Simulation summary

When Nb4CuGa in I422 is calculated with DFT-LDA (remark: doubtful: it includes the strain energy of another functional's geometry), the formation energy per atom is -0.09 eV/atom. When trigonal TaWNb2C4 in P3m1, no. 156 is calculated with r²SCAN+SOC, the formation energy per atom is -0.25 eV/atom. When trigonal GaAl3SbAs3 in P3m1, no. 156 is calculated with r2SCAN meta-GGA, the formation energy per atom is -0.46 eV/atom. We ran MS-B86bl on cubic BaSrYAsO6 in F-43m, no. 216 and found that its formation energy per atom is -2.51 eV/atom. We ran vdW-DF-cx on hexagonal V6Ge2P in P-62m, no. 189 (remark: doubtful: it includes the strain energy of another functional's geometry) and found that its formation energy per atom is -0.50 eV/atom. When trigonal Be3Hg2ZnS6 in P3m1, no. 156 is calculated with MS0, the formation energy per atom is -0.67 eV/atom. When TaVGe in P4/nmm is calculated with HSE06 hybrid DFT, the formation energy per atom is -0.53 eV/atom. We ran r2SCAN meta-GGA on rhombohedral TiSiC2 in R3m, no. 160 and found that its formation energy per atom is -0.23 eV/atom.